{"formula": "Cu2AlInSe4", "sg": "I-4", "xc": "r2SCAN+rVV10", "remark": "doubtful: it includes the strain energy of another functional's geometry", "mixing energy relative to CuInSe2 and CuAlSe2 in the I-42d structure [meV per atom]": 3.682}